Calculated properties

With optB86b-vdW on r2SCAN geometries, we obtain for vacancy-mediated vanadium diffusion in orthorhombic TiSi2 [Cmcm] (on the Ti site, paired with a V_Ti, axes a < c < b) (remark: the same calculation in r2SCAN missed its lab check; an upper bound) a diffusion activation energy at constant vacancy concentration of 4.59 eV.
Calculations on lithium- and yttrium-codoped wurtzite ZnO, with 8.33% and 8.33% of cation sites occupied, respectively (zero stress, one Zn40Li4Y4O48 SQS supercell, best unconstrained minimum-energy path found for switching 48 f.u.) with HSE06 on r2SCAN+rVV10 geometries yield a calculated Eg (at the transition state) of 2.70 eV.
With r2SCAN molecular dynamics, we obtain for one impact of a neutral 25 eV Ar atom on hydroxylated monoclinic-HfO2(-111) carrying 2.3 terminal and 2.3 bridging OH/nm², after 4.6/nm² substitutions of Cl for OH (straight down the normal, aimed 0.71 Å off the Cl atom sitting 1.5 Å above the top and 0.86 Å off the Hf atom sitting 0.8 Å below the top, slab at 0 K) (remark: one trajectory, not a mean) a highest recoil energy among the slab's chlorine atoms of 12.10 eV.
Calculations on O3* → O2* + O* on Ir(111) precovered with 1.9 hfac nm⁻² (1.61 nm² cell, hfac: hexafluoroacetylacetonate) with r2SCAN+rVV10//rev-vdW-DF2 (remark: not checked against measurements; the layer rearranges into a higher form than its reference, and a lower one may exist; an adsorbed state may be short-lived; it may split as it lands) yield an energy of reaction with all species adsorbed separately of -2.06 eV.